Computed values

MnAgO₄ (010) surface (space group No. 14), 12.5 Å thick film by DFT-r2SCAN -> surface energy 0.28 J/m²
HfTiSiGe (space group P21/m), (010) surface, 3.7 Å film by DFT-r2SCAN -> surface energy 1.84 J/m²
Ag₂GeSSe₂ (100) surface (space group No. 36), 18.2 Å thick film by vdW-DF3-opt2 (remark: doubtful: it includes the strain energy of another functional's geometry) -> surface energy 0.22 J/m²
Pd₂Mg (010) surface (space group No. 62), 8.2 Å thick film by DFT (LDA) (remark: doubtful: it includes the strain energy of another functional's geometry) -> surface energy 1.75 J/m²
NaP (001) surface (space group No. 19), 15.1 Å thick film by r2SCAN+rVV10 (remark: doubtful: it includes the strain energy of another functional's geometry) -> surface energy 0.43 J/m²
GaTi₂N (10-10) surface (space group No. 194), 7.7 Å thick film by DFT-PBEsol -> surface energy 2.69 J/m²
CuAu₂ (001) surface (space group No. 139), 5.7 Å thick film by r2SCAN+rVV10 (remark: doubtful: it includes the strain energy of another functional's geometry) -> surface energy 1.12 J/m²
HfTiSe4 (space group Imma), (110) surface, 12.9 Å film by DFT-PBEsol -> surface energy 0.49 J/m²